We ran r2SCAN+rVV10 on LiMg4Cd2AlTe8 (I-4m2) and found that its density is 4.38 g/cm³, its E_compound − E_competing phases is 31 meV per atom and its cohesive energy (E_coh) is 3.03 eV per atom.
When BaSr2VO5 (I4/mcm) is calculated with r²SCAN, the density is 5.24 g/cm³, the E_compound − E_competing phases is 17 meV per atom and the cohesive energy (E_coh) is 5.72 eV per atom.
We ran r²SCAN on Rb2HfO3 (Cmcm) and found that its density is 5.69 g/cm³, its E_compound − E_competing phases is -50 meV per atom and its cohesive energy (E_coh) is 5.44 eV per atom.
When BaRu2Sb2 (I4/mmm) is calculated with r2SCAN+rVV10, the density is 8.04 g/cm³, the E_compound − E_competing phases is 58 meV per atom, the cohesive energy (E_coh) is 4.76 eV per atom and the density of states at the Fermi level is 0.32 per eV per atom.